Computed values

HSE03 run on IrCo2Ni (P-6m2), (11-20) surface plane, thickness t = 5.2 Å (remark: doubtful: it includes the strain energy of another functional's geometry) finished: E_surf = 2.0 J m⁻²
WC run on MgPb2SSe2 (Imm2), (010) surface plane, thickness t = 11.8 Å (remark: doubtful: it includes the strain energy of another functional's geometry) finished: E_surf = 0.2 J m⁻²
PBEsol run on VWMoRu (F-43m), (110) surface plane, thickness t = 8.7 Å finished: E_surf = 3.0 J m⁻²
LDA run on Ti2SnN (P63/mmc), (11-20) surface plane, thickness t = 6.3 Å (remark: doubtful: it includes the strain energy of another functional's geometry) finished: E_surf = 1.9 J m⁻²
r2SCAN run on HgGeSb2 (I-42d), (110) surface plane, thickness t = 9.0 Å finished: E_surf = 0.4 J m⁻²
BEEF-vdW run on Mg5Sb (Cmmm), (100) surface plane, thickness t = 11.1 Å (remark: doubtful: it includes the strain energy of another functional's geometry) finished: E_surf = 0.6 J m⁻²
HSE06 run on FeCo5 (P-3m1), (10-10) surface plane, thickness t = 6.8 Å (remark: doubtful: it includes the strain energy of another functional's geometry) finished: E_surf = 3.5 J m⁻²
BLYP run on Ti3FeIr2 (P4/mmm), (101) surface plane, thickness t = 14.0 Å (remark: doubtful: it includes the strain energy of another functional's geometry) finished: E_surf = 2.1 J m⁻²
PET-MAD-S 1.6 (machine-learned potential) run on AlB3As4 (R3m), (11-20) surface plane, thickness t = 8.7 Å finished: E_surf = 0.9 J m⁻²
PET-OMAD-S (machine-learned potential) run on Ca3AgIn2 (P4/mmm), (110) surface, 10.5 Å film finished: E_surf = 0.6 J m⁻²
PBEsol run on NaPdTl2F6 (I4/mmm), (100) surface plane, thickness t = 5.9 Å finished: E_surf = 0.3 J m⁻²
r2SCAN run on Ti3Nb3Ge2Si (P-62m), (10-10) surface plane, thickness t = 11.8 Å finished: E_surf = 2.3 J m⁻²
r2SCAN+rVV10 run on Ni4Au2Sn7 (C2/m), (100) surface, 13.2 Å film (remark: doubtful: it includes the strain energy of another functional's geometry) finished: E_surf = 1.1 J m⁻²
rev-vdW-DF2 run on Hf3CSb (Cmcm), (100) surface plane, thickness t = 5.2 Å (remark: doubtful: it includes the strain energy of another functional's geometry) finished: E_surf = 2.3 J m⁻²
r2SCAN run on WSi2C3 (Imm2), (100) surface, 7.6 Å film finished: E_surf = 2.0 J m⁻²
HSE06 run on LaAg2Al2 (P4/nmm), (100) surface plane, thickness t = 6.6 Å (remark: doubtful: it includes the strain energy of another functional's geometry) finished: E_surf = 1.2 J m⁻²
HISS run on In2Al2BAs5 (R3m), (11-20) surface, 8.0 Å film (remark: doubtful: it includes the strain energy of another functional's geometry) finished: E_surf = 0.5 J m⁻²
PBEsol run on SrZrPI (R3m), (11-20) surface plane, thickness t = 8.1 Å finished: E_surf = 0.7 J m⁻²
r2SCAN+D3(BJ) run on Zr5In (Cmmm), (100) surface plane, thickness t = 8.8 Å finished: E_surf = 1.9 J m⁻²
HSE06 run on Mg6PtAg2 (P-3m1), (10-10) surface plane, thickness t = 16.2 Å (remark: doubtful: it includes the strain energy of another functional's geometry) finished: E_surf = 1.0 J m⁻²
PBEsol run on Ir3ZnGa2 (P4/mmm), (110) surface plane, thickness t = 4.3 Å finished: E_surf = 2.1 J m⁻²
HSEsol run on PtSbSe (Pmn21), (010) surface, 5.2 Å film (remark: doubtful: it includes the strain energy of another functional's geometry) finished: E_surf = 1.3 J m⁻²
r2SCAN run on Pt (Fm-3m), (311) surface, 3.5 Å film finished: E_surf = 2.0 J m⁻² [measured: Pt (Fm-3m): mean surface energy = 2.28 J/m² (at the melting point)]
HSE06 run on VRu3 (P63/mmc), (10-10) surface, 9.3 Å film (remark: doubtful: it includes the strain energy of another functional's geometry) finished: E_surf = 2.5 J m⁻²
LDA run on CaBi2O4 (C2/m), (110) surface plane, thickness t = 13.3 Å (remark: doubtful: it includes the strain energy of another functional's geometry) finished: E_surf = 0.8 J m⁻²
r2SCAN run on Be2SnSiP4 (I-4), (100) surface plane, thickness t = 5.2 Å finished: E_surf = 1.0 J m⁻²
r2SCAN+D3(BJ)-ATM+SOC run on Ba2AuCuAs2 (P-6m2), (11-20) surface, 6.6 Å film (remark: doubtful: it includes the strain energy of another functional's geometry) finished: E_surf = 0.9 J m⁻²
MACE-MPA-0 (machine-learned potential) run on RuNiCu (Imm2), (010) surface plane, thickness t = 9.0 Å finished: E_surf = 2.0 J m⁻²
r2SCAN+SOC run on Sr2InSn (P21/m), (100) surface plane, thickness t = 6.2 Å (remark: doubtful: it includes the strain energy of another functional's geometry) finished: E_surf = 0.7 J m⁻²
HSE06 run on Pt3Au (Pmmm), (110) surface plane, thickness t = 11.4 Å (remark: doubtful: it includes the strain energy of another functional's geometry) finished: E_surf = 1.5 J m⁻²
MACE-MPA-0 (machine-learned potential) run on Ta5Mo4 (I4/mmm), (110) surface, 6.8 Å film finished: E_surf = 2.7 J m⁻²
r2SCAN+D3(BJ)-ATM run on Mg4GaSn (P4/mmm), (101) surface plane, thickness t = 11.4 Å finished: E_surf = 0.7 J m⁻²